LaRh2Cu4 (space group I4/mmm) by r²SCAN -> field gradient Vzz (Cu) -5.04 ×10²¹ V/m², field gradient's asymmetry (Cu) 0.89, quadrupole coupling size (Cu) 26.8 MHz, highest NQR line (Cu) 15.1 MHz
FrNa2BS3 (space group Pmmn) by r²SCAN+rVV10 -> mean Bader basin volume (Fr) 42.3 Å³, mean Bader basin volume (Na) 9.6 Å³, mean Bader basin volume (B) 4.4 Å³, mean Bader basin volume (S) 35.9 Å³
Sc(ClO$_{4}$)$_{2}$(OH)·H$_{2}$O (space group P2$_{1}$/c) by r²SCAN+rVV10 -> distance to the next valence band 0.00 eV
NbIrSe$_{4}$ (space group Cm) by r²SCAN+rVV10 -> mean Bader charge (Ir) 0.09 e, mean Bader charge (Nb) 1.69 e, mean Bader charge (Se) -0.45 e
Ca2InMoO6 (space group P21/c) by r²SCAN+U -> electrons per atom (filled shells, O 2p) 5.1, band centre from the valence band top (filled shells, O 2p) -3.44 eV
HfNi$_{5}$Si (space group P4/mmm) by r²SCAN -> unscreened plasma energy of free electrons 2.80 eV, least unscreened plasma energy over polarisations 2.65 eV, lowest plasmon 17.25 eV, sunlight absorbed by an opaque piece 41 %, daylight through a 10 nm film 14 %, width of hyperbolic range 0.00 eV
FeSi-type OsSi (space group P2$_{1}$3) by r²SCAN -> electron effective mass 1.80 m_e
Ba$_{5}$La$_{3}$Se$_{8}$ (space group R-3m) by r²SCAN+rVV10 -> colour CIELAB (L*) 33, colour CIELAB (a*) 2, colour CIELAB (b*) -18, colour CIELAB (C*) 18
CaAg(SO$_{4}$)$_{2}$ (space group P-1) by r²SCAN -> bulk over shear modulus 2.09, longitudinal sound speed 3.87 km/s, transverse sound speed 2.09 km/s, mean sound speed 2.33 km/s, Debye temperature 294 K, minimum lattice thermal conductivity 0.80 W/(m K)
CaPdZnAl (space group R3m) by r²SCAN -> elastic constant (C11) 154 GPa, elastic constant (C12) 57.7 GPa, elastic constant (C13) 22.3 GPa, elastic constant (C33) 75.4 GPa, elastic constant (C44) 15.3 GPa, elastic constant (C14) 0.0 GPa
Rb$_{2}$HfI$_{5}$Br (space group I4mm) by r²SCAN+rVV10 shifted to the HSE06 gap -> refractive index at long wavelengths 2.05, electronic permittivity 4.19, refractive index at 589 nm 2.17, birefringence at long wavelengths 0.025, birefringence at 589 nm 0.032, Abbe number 9.8
Rh$_{2}$FeSi (space group Cmcm) by r²SCAN -> reflectance (450 nm) 50 %, reflectance (550 nm) 52 %, reflectance (633 nm) 53 %, reflectance (650 nm) 53 %